Q: What does DFT (LDA) give for ZrPt2S3Se3 (P3m1) (remark: doubtful: the gap is so narrow that the bands may be crossed or inverted)?
A: The theoretical minimum direct energy gap is 0.737 eV.

Task: estimate the DFT-PBEsol result for tetragonal CuBSeS (P-4).
Answer: theoretical minimum direct energy gap 1.498 eV

Task: estimate the HSE06+D3 result for C2H8ClNOGe (P-1) (at 1.5 GPa).
Answer: theoretical minimum direct energy gap 5.524 eV

Q: What does B1WC give for trigonal SnHgS2 (P-3m1)?
A: The theoretical minimum direct energy gap is 1.370 eV.

Task: estimate the evGW0@PBEsol result for trigonal InAlAs2 (P3m1) (in the unit cell of GaAlAs2).
Answer: theoretical minimum direct energy gap 1.477 eV

Task: estimate the hybrid DFT (HSE06) result for monoclinic ScNaV2O7 (C2) (in the unit cell of ScAgV2O7).
Answer: theoretical minimum direct energy gap 4.763 eV

In experiments on C (diamond), the smallest direct gap is 7.3 eV (E0' transition).
Task: estimate the GW (G0W0@PBE) result for lonsdaleite (C) (P63/mmc).
Answer: theoretical minimum direct energy gap 6.775 eV

Q: What does B3PW91 give for rhombohedral Lu3IrO6 (R-3)?
A: The theoretical minimum direct energy gap is 4.181 eV.